DFT results

We ran PBEsol on ordered PbSe$_{0.25}$Te$_{0.75}$ (space group No. 123) (-1.5% isotropic strain within the (110) plane) and found that its total energy per atom referenced to zero strain is 6.337 meV per atom and its mean in-plane stress (negative in compression) is -2.193 GPa.

When Ga$_{3}$Al$_{2}$BAs$_{6}$ (space group No. 156) (+1.6% isotropic strain within the (0001) plane) is calculated with PET-OMAD-S (machine-learned potential), the total energy per atom referenced to zero strain is 5.101 meV per atom and the mean in-plane stress (negative in compression) is 2.346 GPa.

When scandium orthoaluminate (ScAlO$_{3}$) (space group No. 11) (+1.5% isotropic strain within the (100) plane) is calculated with rigid-ion Morse (force field), the total energy per atom referenced to zero strain is 4.056 meV per atom and the mean in-plane stress (negative in compression) is 3.685 GPa.

We ran Stillinger-Weber (force field) on ZnS (space group P3m1) (+0.8% biaxial strain in the (0001) plane) and found that its total energy per atom referenced to zero strain is 0.735 meV per atom and its mean in-plane stress (negative in compression) is 0.737 GPa.

We ran r2SCAN+D3(BJ) on strontium thioaluminate (SrAl$_{2}$S$_{4}$) (space group No. 97) (+1.6% isotropic strain within the (110) plane) and found that its total energy per atom referenced to zero strain is 3.803 meV per atom and its mean in-plane stress (negative in compression) is 1.611 GPa.

When AcAg$_{2}$BS$_{4}$ (space group No. 23) (-3.6% axial strain in the [100] direction) is calculated with HSE06 (remark: doubtful), the total energy per atom referenced to zero strain is 6.583 meV per atom and the axial stress under uniaxial loading (tensile positive) is -2.841 GPa.

We ran r2SCAN+SOC on Cu$_{2}$Ga$_{2}$STe$_{3}$ (space group No. 5) (-1% isotropic strain within the (001) plane) and found that its total energy per atom referenced to zero strain is 1.569 meV per atom and its mean in-plane stress (negative in compression) is -1.017 GPa.

When ordered AlP$_{0.5}$Sb$_{0.5}$ (space group No. 115) (+1% isotropic strain within the (110) plane) is calculated with r2SCAN, the total energy per atom referenced to zero strain is 1.667 meV per atom and the mean in-plane stress (negative in compression) is 1.071 GPa.

We ran GFN1-xTB (tight binding) on Si$_{2}$CN$_{4}$ (space group No. 41) (-2.4% axial strain in the [100] direction) and found that its total energy per atom referenced to zero strain is 3.116 meV per atom and its axial stress under uniaxial loading (tensile positive) is -2.866 GPa.

We ran r2SCAN on PbTe (space group P63/mmc) (+1.2% biaxial strain in the (11-20) plane) and found that its total energy per atom referenced to zero strain is 2.131 meV per atom and its mean in-plane stress (negative in compression) is 0.805 GPa.

When B3 beryllium telluride (uniaxial ε_[001] = +1%, ε$_{⊥}$ = 0) is calculated with r2SCAN, the total energy per atom referenced to zero strain is 0.700 meV per atom and the axial stress under uniaxial loading (tensile positive) is 1.006 GPa.

We ran GFN1-xTB (tight binding) on indium gallium aluminum nitride (In$_{2}$GaAlN$_{4}$) (space group No. 111) (-2% isotropic strain within the (001) plane) and found that its total energy per atom referenced to zero strain is 4.086 meV per atom and its mean in-plane stress (negative in compression) is -2.277 GPa.

When AlBN$_{2}$ (space group No. 115) (+2% isotropic strain within the (001) plane) is calculated with r2SCAN, the total energy per atom referenced to zero strain is 9.841 meV per atom and the mean in-plane stress (negative in compression) is 9.954 GPa.

We ran LDA on MgZnTe2 (space group P-4m2) (-1.2% uniaxial strain along [001]) and found that its total energy per atom referenced to zero strain is 0.441 meV per atom and its axial stress under uniaxial loading (tensile positive) is -0.372 GPa.

We ran HSE06 on ordered Sn$_{0.4}$Si$_{0.4}$Ge$_{0.2}$ (space group No. 160) (-2.4% axial strain in the [0001] direction) and found that its total energy per atom referenced to zero strain is 6.334 meV per atom and its axial stress under uniaxial loading (tensile positive) is -3.198 GPa.

When TiGeO$_{4}$ (space group No. 65) (-1.5% axial strain in the [001] direction) is calculated with rigid-ion Morse (force field), the total energy per atom referenced to zero strain is 3.022 meV per atom and the axial stress under uniaxial loading (tensile positive) is -6.575 GPa.

We ran optPBE-vdW on AgHg2BSe4 (space group I-4) (-0.8% biaxial strain in the (001) plane) and found that its total energy per atom referenced to zero strain is 0.501 meV per atom and its mean in-plane stress (negative in compression) is -0.382 GPa.

We ran SCAN+rVV10 on black elemental phosphorus (-0.75% axial strain in the [100] direction) and found that its total energy per atom referenced to zero strain is 0.692 meV per atom and its axial stress under uniaxial loading (tensile positive) is -1.462 GPa.

We ran PBEsol on strontium tin oxide (SrSnO$_{3}$) (space group No. 74) (under +4.5% shear between [001] and [100]) and found that its total energy per atom referenced to zero strain is 4.495 meV per atom and its τ$_{shear}$ is 2.497 GPa.

We ran r2SCAN on SrLa2SnO6 (space group R-3) (-1.5% uniaxial strain along [11-20]) and found that its total energy per atom referenced to zero strain is 1.615 meV per atom and its axial stress under uniaxial loading (tensile positive) is -2.168 GPa.

We ran r2SCAN+D3(BJ) on monoclinic copper germanium sulphide (-0.8% axial strain in the [001] direction) and found that its total energy per atom referenced to zero strain is 0.353 meV per atom and its axial stress under uniaxial loading (tensile positive) is -0.786 GPa.

When cubic double perovskite strontium aluminum niobate (+1% isotropic strain within the (110) plane) is calculated with r2SCAN, the total energy per atom referenced to zero strain is 2.793 meV per atom and the mean in-plane stress (negative in compression) is 3.726 GPa.

When PtAu4 (space group I4/m) (+1.5% biaxial strain in the (100) plane) is calculated with EAM (force field), the total energy per atom referenced to zero strain is 2.925 meV per atom and the mean in-plane stress (negative in compression) is 1.649 GPa.

We ran r2SCAN+rVV10+SOC on GeAs$_{2}$Te$_{4}$ (space group No. 166) (ε$_{biax}$ = +2.4% in the (0001) plane, all other strains zero) and found that its total energy per atom referenced to zero strain is 11.37 meV per atom and its mean in-plane stress (negative in compression) is 2.583 GPa.

We ran Stillinger-Weber (force field) on ordered ZnS$_{0.5}$Te$_{0.5}$ (space group No. 156) (-1.2% isotropic strain within the (11$\bar{2}$0) plane) and found that its total energy per atom referenced to zero strain is 3.224 meV per atom and its mean in-plane stress (negative in compression) is -1.793 GPa.

When vanadium molybdenum oxide (V$_{2}$MoO$_{8}$) (space group No. 35) (-1% axial strain in the [001] direction) is calculated with r2SCAN, the total energy per atom referenced to zero strain is 0.175 meV per atom and the axial stress under uniaxial loading (tensile positive) is -0.443 GPa.

We ran PBEsol on TaIrSi (space group F-43m) (-2.25% biaxial strain in the (001) plane) and found that its total energy per atom referenced to zero strain is 15.80 meV per atom and its mean in-plane stress (negative in compression) is -6.549 GPa.

When magnesium boronitride (Mg$_{3}$BN$_{3}$) (space group No. 123) (ε$_{biax}$ = -3% in the (001) plane, all other strains zero) is calculated with PET-MAD-S 1.6 (machine-learned potential), the total energy per atom referenced to zero strain is 19.76 meV per atom and the mean in-plane stress (negative in compression) is -10.64 GPa.

We ran r2SCAN+SOC on CdInGaSe$_{2}$Te$_{2}$ (space group No. 5) (+2.4% axial strain in the [001] direction) and found that its total energy per atom referenced to zero strain is 1.614 meV per atom and its axial stress under uniaxial loading (tensile positive) is 0.699 GPa.

When magnesium silver tin selenide (MgAg$_{2}$SnSe$_{4}$) (space group No. 121) (+0.5% isotropic strain within the (100) plane) is calculated with r2SCAN, the total energy per atom referenced to zero strain is 0.155 meV per atom and the mean in-plane stress (negative in compression) is 0.180 GPa.

When H$_{4}$NBr phase III (uniaxial ε_[100] = +1.5%, ε$_{⊥}$ = 0) is calculated with PBEsol+D3, the total energy per atom referenced to zero strain is 0.333 meV per atom and the axial stress under uniaxial loading (tensile positive) is 0.703 GPa.

We ran r2SCAN on SrLu$_{2}$S$_{2}$H$_{4}$ (space group No. 139) (uniaxial ε_[100] = +1%, ε$_{⊥}$ = 0) and found that its total energy per atom referenced to zero strain is 0.744 meV per atom and its axial stress under uniaxial loading (tensile positive) is 1.611 GPa.